DFT results

Formula & Theory & Remark & Result \\
\hline
CH$_{3}$NH$_{2}$(ads) → CH$_{3}$NH(ads) + H(ads) on the Ru(10$\bar{1}$5) surface & optB88-vdW//rev-vdW-DF2 & the same calculation in rev-vdW-DF2 missed its lab check & E$_{a}$ from the adsorbed reactant 0.89 eV; E$_{TS}$ − E(gas-phase reactant) -0.67 eV \\
the reaction CHOH* → COH* + H* on Mo(111) & optB88-vdW//rev-vdW-DF2 & the same calculation in rev-vdW-DF2 missed its lab check & E$_{a}$ from the adsorbed reactant 0.49 eV \\